* (11-20) rhombohedral ordered Mg0.5Cd0.5Se0.5Te0.5 surface in No. 160, 11.0-Å-thick slab: HISS+SOC IP 6.1 eV
* (110) tetragonal ordered PbS0.25Se0.5Te0.25 surface in No. 123, 6.2-Å-thick slab: HISS+SOC IP 4.7 eV
* GaAlSe3 in C2/m, sheet, 1 layer: GAM IP 6.0 eV
* (10-11) trigonal Ca2BaP2 surface in No. 164, 14.5-Å-thick slab: GGA-PBEsol IP 3.3 eV